Simulation summary

[PBEsol] orthorhombic GeSc2Se2Te2(100) surface (Imm2, orthorhombic), film thickness 14.0 Å: surface energy = 0.30 J/m²
[optB88-vdW] Ti2Ni2GeSi (Pmn21), (100) surface, 5.5 Å film (remark: doubtful: it includes the strain energy of another functional's geometry): surface energy = 2.49 J/m²
[PBEsol] GeSiO4 (P-421m), (001) surface, 16.7 Å film: surface energy = 2.67 J/m²
[PBE] tetragonal GeLaPt(110) surface (I4_1md, tetragonal), film thickness 7.6 Å: surface energy = 0.97 J/m²